DFT results

When SnFeHf (Pnma, no. 62) is calculated with PBE, the enthalpy of formation is -0.22 eV atom⁻¹.
When GaNb3 (Pm-3m, no. 221) is calculated with PBE, the enthalpy of formation is -0.13 eV atom⁻¹.
When Bi2O2S (I4/mmm, no. 139) is calculated with PBE, the enthalpy of formation is -0.91 eV atom⁻¹.
When Pd2TiTe4Se2 (P3m1, no. 156) is calculated with PBE (remark: doubtful: it includes the strain energy of another functional's geometry), the enthalpy of formation is -0.34 eV atom⁻¹.
When ZnHgCd2Se4 (Cm, no. 8) is calculated with LDA (remark: doubtful: it includes the strain energy of another functional's geometry), the enthalpy of formation is -0.40 eV atom⁻¹.
We ran r2SCAN on HfSeTe (P-6m2, no. 187) (remark: doubtful: it includes the strain energy of another functional's geometry) and found that its enthalpy of formation is -1.05 eV atom⁻¹.
When B2NAs (P-6m2, no. 187) is calculated with LDA, the enthalpy of formation is 0.63 eV atom⁻¹.
We ran PET-OMat-S (machine-learned potential) on SnCdLa2 (Amm2, no. 38) and found that its enthalpy of formation is -0.56 eV atom⁻¹.
We ran PBE on Pt2Cu3Al5 (P4/mmm) and found that its enthalpy of formation is -0.49 eV atom⁻¹.
We ran LDA on Zr4Sb5P3 (Pm) and found that its enthalpy of formation is -0.69 eV atom⁻¹.
We ran PBEsol on HfZn2SiO6 (R3, no. 146) and found that its enthalpy of formation is -2.36 eV atom⁻¹.
When Re2SeTe3 (Imm2, no. 44) is calculated with rev-vdW-DF2, the enthalpy of formation is 0.09 eV atom⁻¹.
When VW3S8 (Pmm2, no. 25) is calculated with PBE (remark: doubtful: it includes the strain energy of another functional's geometry), the enthalpy of formation is -0.87 eV atom⁻¹.
We ran revTPSS on Ba2BiNbO6 (Amm2) (remark: doubtful: it includes the strain energy of another functional's geometry) and found that its enthalpy of formation is -2.42 eV atom⁻¹.
When PbSi3C2Ge2 (P3m1, no. 156) is calculated with LDA, the enthalpy of formation is 0.63 eV atom⁻¹.
When MnPtCo2 (Pmmm, no. 47) is calculated with LAK (remark: not the ground state; doubtful: it includes the strain energy of another functional's geometry), the enthalpy of formation is 0.11 eV atom⁻¹.